First-principles data

1. RbPaTe₂ (R3̄m, #166): r2SCAN+rVV10 net magnetization 0.00 μB/atom
2. Mn₃Ni₂RhP₃ (Amm2, #38): r²SCAN net magnetization 0.00 μB/atom
3. Rb₃TiF₆ (P1̄, #2): r2SCAN+U net magnetization 0.10 μB/atom
4. C₇H₄CoO₂S (C2/c, #15): r2SCAN+rVV10 net magnetization 0.00 μB/atom
5. LiCu(SO4)(OH) (P21/m): r2SCAN+U net magnetization 0.11 μB/atom
6. La₃FeBi (P6₃/mmc, #194): r2SCAN+rVV10 net magnetization 0.00 μB/atom
7. Li₂V₃O₆ (P1, #1): r2SCAN+U net magnetization 0.00 μB/atom
8. YbAl₃AmO₇ (Cmm2, #35): r²SCAN net magnetization 0.50 μB/atom
9. CeCoGe₂ (Cmcm, #63): r²SCAN net magnetization 0.00 μB/atom
10. Ti₅ZnIn₂ (I4/mmm, #139): r²SCAN net magnetization 0.00 μB/atom
11. CsMnH3 (P63/mmc): r²SCAN net magnetization 0.00 μB/atom
12. Pb₂NiUS₅ (Cmc2₁, #36): r²SCAN net magnetization 0.00 μB/atom
13. V₄GaSiN₂ (P6̄m2, #187): r²SCAN net magnetization 0.00 μB/atom
14. CoP (cobalt monophosphide) (Cmc2₁, #36): r²SCAN net magnetization 0.00 μB/atom
15. MnFe3Sb2(PO4)6 (P1): r2SCAN+U net magnetization 0.03 μB/atom
16. ZnNiCrO(PO₄)₂ (Pnma, #62): r2SCAN+U net magnetization 0.00 μB/atom
17. Sc3Co2Ag (P4/mmm): r²SCAN net magnetization 0.00 μB/atom
18. MnAuS₂ (R3̄m, #166): r²SCAN net magnetization 1.00 μB/atom
19. FeRh6Pt2 (P42/mnm): r²SCAN net magnetization 0.00 μB/atom
20. V₅Mo₄Pd (P4/mmm, #123): r²SCAN net magnetization 0.15 μB/atom
21. Ba₆AgSi₂ (Immm, #71): r²SCAN net magnetization 0.02 μB/atom
22. Ta₄FeRh (P4/mcc, #124): r²SCAN net magnetization 0.13 μB/atom
23. CuNiMnO4 (Imma): r2SCAN+U net magnetization 0.57 μB/atom
24. Hf₃VP₄ (P3m1, #156): r²SCAN net magnetization 0.00 μB/atom
25. Li₂MnH₅ (Pmn2₁, #31): r²SCAN net magnetization 0.00 μB/atom
26. FeCoAl₂ (P4/mmm, #123): r²SCAN net magnetization 0.00 μB/atom
27. TaNbS4 (P-6m2): r2SCAN+rVV10 net magnetization 0.26 μB/atom
28. Cr₃VTe₈ (P1̄, #2): r2SCAN+rVV10 net magnetization 0.73 μB/atom
29. C₂₀H₂₀Br₂CuN₄O₄ (P1̄, #2): r2SCAN+rVV10 net magnetization 0.00 μB/atom
30. Ba2PaOsO8 (P-1): r²SCAN net magnetization 0.00 μB/atom
31. RbCu(SeO₄)₂ (C2/m, #12): r²SCAN net magnetization 0.00 μB/atom
32. VAu₆In (P4/mmm, #123): r²SCAN net magnetization 0.00 μB/atom